DFT results

a 5-atom Co cluster on bare Si(100), with buckled dimers (p(2×2)), unreacted with the surface
functional: rev-vdW-DF2
remark: the same calculation in r2SCAN+rVV10 missed its lab check; an atom lies within the surface; rests on an intact structure that is metastable against reacting with the surface; the flat form isn't level
E_upright/heaped − E_flat: -0.35 eV